Simulation summary

| Crystal | Symmetry | System | Functional | Result |
|---|---|---|---|---|
| RuCu3Al6 | P3m1 | neutral Al vacancy (site 3 of 6), 30-atom cell, from the pure elements | PET-OMAD-S (machine-learned potential) | defect formation energy 2.48 eV |
| Hf4BiAsP2 | P-6m2 | - | GGA-PBEsol | volume 19.5 Å³ per atom |